First-principles data

HSE06 predicts that interstitial H near the interface of SiO2 on Si0.75Ge0.25(110) strained to Si (1.3 Å into the amorphous SiO2 from interface 1, bonded to 1 O at charge +1, bonded to 1 Si at charge -1) (remark: one site in one model; a metastable level; its rebonding leaves an atom further out short of a bond; this method missed its lab check) has a vertical CTL from q = 0 to q = -1 with respect to the Si0.75Ge0.25 VBM of 0.68 eV, a relaxation energy after the vertical transition from charge 0 to -1 of 0.42 eV and a mass-weighted atomic displacement on charge capture or emission, ΔQ (0/-1) of 4.2 amu^½ Å.